Simulation summary

* tetragonal Tl$_5$Se$_2$I (space group I4/mcm, tetragonal): r2SCAN+rVV10 and r2SCAN strongest IR peak position 65 cm^-1, infrared intensity I$_{IR}$ of the strongest IR-active phonon 587 km/mol, summed IR intensity ΣI_IR 1656 km/mol, highest longitudinal-optic (LO) polar mode frequency 131 cm^-1
* tetragonal MgMn$_2$O$_4$: r2SCAN+U and HSE06 strongest IR peak position 495 cm^-1, infrared intensity I$_{IR}$ of the strongest IR-active phonon 2549 km/mol, summed IR intensity ΣI_IR 4735 km/mol, highest longitudinal-optic (LO) polar mode frequency 754 cm^-1
* cubic Ho$_2$CdS$_4$ (space group Fd$\bar{3}$m, cubic): r2SCAN+rVV10 and r2SCAN strongest IR peak position 189 cm^-1, infrared intensity I$_{IR}$ of the strongest IR-active phonon 1971 km/mol, summed IR intensity ΣI_IR 3007 km/mol, highest longitudinal-optic (LO) polar mode frequency 329 cm^-1
* monoclinic AlPSe$_4$ (space group C2/c, monoclinic): r2SCAN+rVV10 and r2SCAN strongest IR peak position 359 cm^-1, infrared intensity I$_{IR}$ of the strongest IR-active phonon 1220 km/mol, summed IR intensity ΣI_IR 1561 km/mol, highest longitudinal-optic (LO) polar mode frequency 481 cm^-1
* monoclinic C$_4$H$_8$BNaO$_4$ (space group C2/c, monoclinic): r2SCAN+rVV10 and r2SCAN strongest IR peak position 1077 cm^-1, infrared intensity I$_{IR}$ of the strongest IR-active phonon 1033 km/mol, summed IR intensity ΣI_IR 3816 km/mol, highest longitudinal-optic (LO) polar mode frequency 3077 cm^-1
* monoclinic KRe$_2$O$_4$F$_7$ (space group P2/c, monoclinic): r2SCAN+rVV10 and r2SCAN strongest IR peak position 642 cm^-1, infrared intensity I$_{IR}$ of the strongest IR-active phonon 435 km/mol, summed IR intensity ΣI_IR 3348 km/mol, highest longitudinal-optic (LO) polar mode frequency 1070 cm^-1
* hexagonal KSnSb (space group P6$_3$mc, hexagonal): r2SCAN+rVV10 and r2SCAN strongest IR peak position 122 cm^-1, infrared intensity I$_{IR}$ of the strongest IR-active phonon 83.2 km/mol, summed IR intensity ΣI_IR 195 km/mol, highest longitudinal-optic (LO) polar mode frequency 178 cm^-1
* monoclinic AgSbSO$_2$F$_6$ (space group P2$_1$/c, monoclinic): DFT (r2SCAN) strongest IR peak position 1313 cm^-1, infrared intensity I$_{IR}$ of the strongest IR-active phonon 391 km/mol, summed IR intensity ΣI_IR 2107 km/mol, highest longitudinal-optic (LO) polar mode frequency 1331 cm^-1
* monoclinic CaV$_2$O$_6$ (space group C2/c, monoclinic): DFT (r2SCAN) strongest IR peak position 655 cm^-1, infrared intensity I$_{IR}$ of the strongest IR-active phonon 4609 km/mol, summed IR intensity ΣI_IR 9412 km/mol, highest longitudinal-optic (LO) polar mode frequency 1042 cm^-1
* monoclinic Bi$_4$Ti$_3$O$_{12}$: DFT (r2SCAN) strongest IR peak position 242 cm^-1, infrared intensity I$_{IR}$ of the strongest IR-active phonon 3999 km/mol, summed IR intensity ΣI_IR 30360 km/mol, highest longitudinal-optic (LO) polar mode frequency 864 cm^-1
* Li2O2 (space group C2/m): DFT (r2SCAN) strongest IR peak position 474 cm^-1, infrared intensity I$_{IR}$ of the strongest IR-active phonon 454 km/mol, summed IR intensity ΣI_IR 1218 km/mol, highest longitudinal-optic (LO) polar mode frequency 707 cm^-1
* tetragonal BaSnN$_2$ (space group I$\bar{4}$2d, tetragonal): DFT (r2SCAN) strongest IR peak position 438 cm^-1, infrared intensity I$_{IR}$ of the strongest IR-active phonon 1933 km/mol, summed IR intensity ΣI_IR 4225 km/mol, highest longitudinal-optic (LO) polar mode frequency 687 cm^-1
* monoclinic Rb$_2$ZnBr$_4$ (space group P2$_1$/c, monoclinic): r2SCAN+rVV10 and r2SCAN strongest IR peak position 211 cm^-1, infrared intensity I$_{IR}$ of the strongest IR-active phonon 81.9 km/mol, summed IR intensity ΣI_IR 444 km/mol, highest longitudinal-optic (LO) polar mode frequency 243 cm^-1
* monoclinic RbNdW$_2$O$_8$ (space group C2/c, monoclinic): DFT (r2SCAN) strongest IR peak position 763 cm^-1, infrared intensity I$_{IR}$ of the strongest IR-active phonon 2507 km/mol, summed IR intensity ΣI_IR 11148 km/mol, highest longitudinal-optic (LO) polar mode frequency 942 cm^-1
* BaZrO3 (space group I4/mcm): DFT (r2SCAN) strongest IR peak position 198 cm^-1, infrared intensity I$_{IR}$ of the strongest IR-active phonon 2161 km/mol, summed IR intensity ΣI_IR 6864 km/mol, highest longitudinal-optic (LO) polar mode frequency 691 cm^-1
* monazite CePO$_4$: r2SCAN+U and HSE06 strongest IR peak position 1016 cm^-1, infrared intensity I$_{IR}$ of the strongest IR-active phonon 921 km/mol, summed IR intensity ΣI_IR 4842 km/mol, highest longitudinal-optic (LO) polar mode frequency 1169 cm^-1
* FeCl2 (space group C2/m): r2SCAN+U+rVV10 and HSE06 strongest IR peak position 194 cm^-1, infrared intensity I$_{IR}$ of the strongest IR-active phonon 209 km/mol, summed IR intensity ΣI_IR 438 km/mol, highest longitudinal-optic (LO) polar mode frequency 302 cm^-1
* Li2Ti6O13 (space group C2/m): DFT (r2SCAN) strongest IR peak position 429 cm^-1, infrared intensity I$_{IR}$ of the strongest IR-active phonon 8628 km/mol, summed IR intensity ΣI_IR 37375 km/mol, highest longitudinal-optic (LO) polar mode frequency 970 cm^-1
* triclinic Gd$_5$Mo$_2$O$_{12}$ (space group P1, triclinic): r2SCAN+U and HSE06 strongest IR peak position 284 cm^-1, infrared intensity I$_{IR}$ of the strongest IR-active phonon 2737 km/mol, summed IR intensity ΣI_IR 18026 km/mol, highest longitudinal-optic (LO) polar mode frequency 768 cm^-1
* rhombohedral CdCrF$_6$ (space group R$\bar{3}$, rhombohedral): r2SCAN+U and HSE06 strongest IR peak position 572 cm^-1, infrared intensity I$_{IR}$ of the strongest IR-active phonon 1642 km/mol, summed IR intensity ΣI_IR 3041 km/mol, highest longitudinal-optic (LO) polar mode frequency 714 cm^-1
* cubic Cs$_2$GeF$_6$ (space group Fm$\bar{3}$m, cubic): DFT (r2SCAN) strongest IR peak position 587 cm^-1, infrared intensity I$_{IR}$ of the strongest IR-active phonon 736 km/mol, summed IR intensity ΣI_IR 1415 km/mol, highest longitudinal-optic (LO) polar mode frequency 618 cm^-1
* orthorhombic BaCuScTe$_3$ (space group Cmcm, orthorhombic): r2SCAN+rVV10 and r2SCAN strongest IR peak position 177 cm^-1, infrared intensity I$_{IR}$ of the strongest IR-active phonon 575 km/mol, summed IR intensity ΣI_IR 1850 km/mol, highest longitudinal-optic (LO) polar mode frequency 229 cm^-1
* SrCuTeF (space group P4/nmm): DFT (r2SCAN) strongest IR peak position 266 cm^-1, infrared intensity I$_{IR}$ of the strongest IR-active phonon 361 km/mol, summed IR intensity ΣI_IR 933 km/mol, highest longitudinal-optic (LO) polar mode frequency 353 cm^-1
* monoclinic GeSi$_2$O$_6$ (space group C2/c, monoclinic): DFT (r2SCAN) strongest IR peak position 975 cm^-1, infrared intensity I$_{IR}$ of the strongest IR-active phonon 1763 km/mol, summed IR intensity ΣI_IR 6575 km/mol, highest longitudinal-optic (LO) polar mode frequency 1216 cm^-1
* tetragonal ErZnAsO (space group P4/nmm, tetragonal): DFT (r2SCAN) strongest IR peak position 365 cm^-1, infrared intensity I$_{IR}$ of the strongest IR-active phonon 1340 km/mol, summed IR intensity ΣI_IR 2921 km/mol, highest longitudinal-optic (LO) polar mode frequency 555 cm^-1
* BaSr(SO4)2 (space group P-3m1): DFT (r2SCAN) strongest IR peak position 1095 cm^-1, infrared intensity I$_{IR}$ of the strongest IR-active phonon 4280 km/mol, summed IR intensity ΣI_IR 6955 km/mol, highest longitudinal-optic (LO) polar mode frequency 1198 cm^-1
* MgV3O7 (space group Pnma): r2SCAN+U and HSE06 strongest IR peak position 557 cm^-1, infrared intensity I$_{IR}$ of the strongest IR-active phonon 2031 km/mol, summed IR intensity ΣI_IR 7833 km/mol, highest longitudinal-optic (LO) polar mode frequency 1081 cm^-1
* triclinic CuNiF$_5$ (space group P$\bar{1}$, triclinic): PBEsol+U strongest IR peak position 651 cm^-1, infrared intensity I$_{IR}$ of the strongest IR-active phonon 392 km/mol, summed IR intensity ΣI_IR 1399 km/mol, highest longitudinal-optic (LO) polar mode frequency 672 cm^-1
* tetragonal MnFe$_2$F$_6$ (space group P4$_2$/mnm, tetragonal): r2SCAN+U and HSE06 strongest IR peak position 397 cm^-1, infrared intensity I$_{IR}$ of the strongest IR-active phonon 1051 km/mol, summed IR intensity ΣI_IR 2205 km/mol, highest longitudinal-optic (LO) polar mode frequency 526 cm^-1
* TmPO4 (space group I41/amd): DFT (r2SCAN) strongest IR peak position 994 cm^-1, infrared intensity I$_{IR}$ of the strongest IR-active phonon 2132 km/mol, summed IR intensity ΣI_IR 4646 km/mol, highest longitudinal-optic (LO) polar mode frequency 1194 cm^-1
* cubic Ba$_2$GaNbO$_6$ (space group Fm$\bar{3}$m, cubic): DFT (r2SCAN) strongest IR peak position 205 cm^-1, infrared intensity I$_{IR}$ of the strongest IR-active phonon 7521 km/mol, summed IR intensity ΣI_IR 12083 km/mol, highest longitudinal-optic (LO) polar mode frequency 678 cm^-1
* tetragonal AgAl$_5$Se$_8$ (space group P$\bar{4}$2m, tetragonal): r2SCAN+rVV10 and r2SCAN strongest IR peak position 362 cm^-1, infrared intensity I$_{IR}$ of the strongest IR-active phonon 1809 km/mol, summed IR intensity ΣI_IR 4416 km/mol, highest longitudinal-optic (LO) polar mode frequency 430 cm^-1